HSE06 hybrid DFT predicts that Y2GeSiO7 [Cm] has a calculated band gap of 6.15 eV. DFT (PBEsol) predicts that Mn2Ni4CdGa [R-3m] has a density of 8.837 g/cm³, a mean distance to the nearest neighbour of 2.449 Å, a lattice constant a of 4.110 Å, a lattice constant c of 20.30 Å and a mean distance from the Cd site to its 14 nearest neighbours of 2.724 Å. r2SCAN meta-GGA gives Zr7As4O8 [P-1] a volume of 16.8 Å³ per atom. PET-OMat-S+D3(BJ) (machine-learned potential) predicts that In2BPAs2 [I-4m2] has a shear modulus (Hill average) of 32.90 GPa, a Young's modulus (Hill average) of 85.75 GPa, an elastic constant C11 of 117.6 GPa, an elastic constant C12 of 37.17 GPa, an elastic constant C13 of 56.06 GPa and an elastic constant C33 of 123.2 GPa. DFT-LDA predicts that Bi2O2Se [I4/mmm] has a calculated smallest direct gap of 1.527 eV. DFT (PBEsol) gives Ti3Al [I4/mmm] a density of states within about 0.2 eV of the Fermi level of 1.039 states/eV per atom and a mean Fermi velocity of 2.131 10⁵ m/s. DFT (PBEsol) predicts that Cu2SeSO8 [Amm2] has an energy of formation of -0.82 eV per atom. DFT-LDA predicts that Ba2TiSnO6 [P4/mmm] (biaxially strained by -2% in the (110) plane) has a lattice constant a of 4.020 Å, a lattice constant c of 7.871 Å, a density of 7.018 g/cm³, a mean distance to the nearest neighbour of 2.129 Å, a shortest distance from Ti to its first shell of neighbours of 1.897 Å and a longest distance from Ti to its first shell of neighbours of 2.010 Å.